zinc-blende SiGe (F-43m), Sb substituting for Si, 1 in 16 / r2SCAN meta-GGA / substitutional energy 1.1 eV
trigonal Cd2HgS2Se (No. 156), neutral F_i center, 24 atoms/cell / HSE06 hybrid DFT / calculated widest DOS gap near the Fermi level EF 1.152 eV / calculated occupied-unoccupied gap 0.000 eV
Mg3CdZn2O6 (P3m1), neutral Cd-on-Zn antisite (site 1 of 2), 36-atom cell / DFT (PBE) / calculated widest DOS gap near the Fermi level EF 0.916 eV / calculated occupied-unoccupied gap 0.916 eV
tetragonal GdNiSi(1 0 0) (No. 129), 6.0 Å thick film / DFT (PBEsol) (remark: doubtful) / N(E) within ~0.2 eV of EF 0.860 states/eV per atom / spin polarisation near the Fermi level -5.62 %
monoclinic ZrO2(0 1 0) (No. 14), 7.9 Å thick film / rigid-ion Morse (force field) / surface energy σ 3.8 J m⁻² [observed: ZrO2 (monoclinic, P21/c): mean surface energy = 2.9 J/m² (surface enthalpy, hydrated surface, averaged over facets, calorimetry on nanoparticles)]
monoclinic MgGeO3(1 0 0) (No. 12), 21.3 Å thick film / DFT (PBEsol) / surface energy σ 0.9 J m⁻²
orthorhombic LiBiCl2Br2 (No. 65), two-dimensional (2D) nanosheet, 5L / PBE0@PBE / calculated energy band gap 4.2 eV
beta-Li2SO4(1 0 0), 8.1 Å thick film / DFT (PBEsol) / electron affinity (EA) 1.3 eV
fcc ScH2(1 1 0), 10.0 Å thick film / r2SCAN meta-GGA / work function 2.1 eV
rhombohedral Sb (No. 166), Ge_Sb center, with 12.5% germanium / PBE+SOC (remark: doubtful) / N(E) within ~0.4 eV of EF 0.321 states/eV per atom
cubic Si4GeC3 (No. 215) / DFT (PBEsol) (remark: doubtful) / N(E) within ~0.4 eV of EF 0.126 states/eV per atom
trigonal Na3Cl2I(10-10) (No. 164), 11.0 Å thick film / HSE06 hybrid DFT / calculated energy band gap 4.1 eV
rhombohedral Pb6SnS7 (No. 166) / PET-MAD-S 1.6 (machine-learned potential) / bulk modulus B 56 GPa
Be2Br3Cl (Cm) / r²SCAN+D3(BJ) / directional harmonic mean hole mass ⟨1/mh*⟩⁻¹ 3.251 mₑ / formation energy referenced to the Ibam phases of BeCl2 and BeBr2 2.472 meV per atom
tetragonal IrO2 (No. 136), neutral O_i center, in the oxygen-rich limit, using a cell of 24 atoms / DFT (PBEsol) / E_f 3.6 eV
hcp Al(10-10), 14.8 Å thick film / DFT (PBEsol) / surface energy σ 1.0 J m⁻² [observed: Al (fcc, Fm-3m): mean surface energy = 1.14 J/m²]
Co4Cu5Si3 (P-43m) / DFT (PBE) / calculated energy band gap 0.0 eV
HfZrSe2Te2 (P2/m) / r²SCAN+rVV10 / N(E) within ~0.4 eV of EF 0.141 states/eV per atom
B20 CoSi (P213) / DFT (PBE) / lattice parameter a 4.429 Å [observed: a = 4.443 Å (FeSi type (B20))]
tetragonal ScGaAlN3 (No. 107), Zn_Al center, doped at 1 in 5, biaxially strained by -2% in the (001) plane / DFT (PBEsol) / substitutional energy 3.7 eV
tetragonal ordered Hf0.5Zr0.25Ti0.25O2 (No. 111) / DFT (PBEsol) / calculated density 8.151 g/cm³ / average distance from each atom to its closest neighbor 1.989 Å / lattice parameter a 5.024 Å / lattice constant c 5.037 Å / mean nearest-neighbour (NN) distance of zirconium for a coordination number of 4 2.099 Å / mean nearest-neighbour (NN) distance of titanium for a coordination number of 4 1.860 Å
rhombohedral InAlO3 (No. 148), N_O center, 1/24 substitution / LAK / total magnetization of the cell 1 μB / maximum local spin moment 0.570 μB
tetragonal CoNi2S4 (No. 141), neutral C_i center, 28-atom cell, μi = μi(pure element) / r2SCAN meta-GGA (remark: doubtful: it includes the strain energy of another functional's geometry) / E_f 3.6 eV
Te2GeO6 (P21/c), (010) surface, 13.7 Å film / PBEsol+D3(BJ) / electron affinity (EA) 4.2 eV
L11 NiCu(10-10) (No. 166), 4.3 Å thick film / r2SCAN meta-GGA / work function 4.8 eV
FeB-type HfSi(1 0 0), 13.6 Å thick film / DFT (PBEsol) / work function 2.8 eV
Cd3Hg3S3TeSe2 (P31m) / Stillinger-Weber (force field) / volume 27 Å³ per atom
cubic Laves phase ZrZn2, neutral B_i center, 24 atoms/cell / DFT (PBEsol) / N(E) within ~0.4 eV of EF 0.759 states/eV per atom
trigonal Ag2In3(10-10) (No. 164), 12.4 Å thick film / DFT (PBE) / work function 4.0 eV
monoclinic CoIr3Si4 (No. 6) / MACE-MPA-0 (machine-learned potential) / volume 14 Å³ per atom
tetragonal ordered Mg0.5Zn0.5O (No. 123) / vdW-DF-C09 / calculated widest DOS gap near the Fermi level EF 1.627 eV / calculated occupied-unoccupied gap 1.627 eV [observed: Mg0.5Zn0.5O (alloy): band gap = 4.5 eV (film, metastable solid solution)]
rhombohedral NiBr2 (No. 166), In_Ni center, with 25% indium / PBE+D3(BJ) / lattice parameter a 3.734 Å / lattice constant c 18.31 Å / ⟨dNN⟩ (dopant site, 6-fold coordination) 2.684 Å / ΔV/V (per-atom volumes) 6.269 %